InSc3O6 (space group Cm), on the lattice of InGa3O6 by PBE -> average electron effective mass 0.57 m₀
ordered Sn0.375Ge0.625 (space group P3m1, #156) by GFN1-xTB (tight binding) -> volume per atom 27.3 Å3/atom